compound & space group & system & functional & atomic volume [Å³/atom] \\
\hline
Fe2NiB & I-4 & +0.5% uniaxial strain along [001] & DFT (PBEsol) & 9.2 \\
Nb10Si6C & P-31m & - & DFT (r2SCAN) & 15.3 \\